{"formula": "an intermediate of the gas-phase ligand exchange RhCl(PF3)2 + BH3 → RhH(PF3)2 + BH2Cl", "case": "singlet, with both the old and the new bonds", "xc": "ωB97X-D3(BJ)", "separation of the boron and chlorine atoms between which the reaction forms a bond [Å]": 1.91, "Mayer bond order of the B–Cl bond formed in the reaction": 0.78}
{"formula": "BBr3 + AlCl3 → BBr2Cl + AlBrCl2 (gas-phase ligand exchange)", "xc": "ωB97X-D3(BJ)", "d(B–Cl) of the new bond in the first product [Å]": 1.73, "MBO of the newly formed B–Cl bond in product 1": 1.36, "first product's Hirshfeld charge on boron [e]": 0.11, "length of the newly formed Al–Br bond in the second product [Å]": 2.22, "BO_Mayer(Al–Br) of the new bond in product 2": 1.27, "Hirshfeld charge of the aluminum atom in the second product [e]": 0.51}
{"formula": "addition reaction MoOF4 + BCl3 → Mo(BCl2O)ClF4 in the gas phase", "xc": "ωB97X-D3(BJ)", "B–Cl distance in the product (broken bond) [Å]": 3.74, "B–Cl Mayer bond order in the product (broken bond)": 0.00, "interatomic distance R(Mo-Cl) of the newly created bond in the product [Å]": 2.26, "Mayer's bond order for the new molybdenum-chlorine bond in the reaction product": 1.17, "interatomic distance R(B-O) of the newly created bond in the product [Å]": 1.36, "Mayer's bond order for the new boron-oxygen bond in the reaction product": 1.17}
{"formula": "BCl3 + BH3 → BHCl2 + BH2Cl ligand-exchange transition state in the gas phase", "case": "singlet path, step 2 of 2", "xc": "ωB97X-D3(BJ)", "separation of the boron and chlorine atoms between which the reaction forms a bond [Å]": 1.80, "Mayer bond order of the B–Cl bond formed in the reaction": 1.08}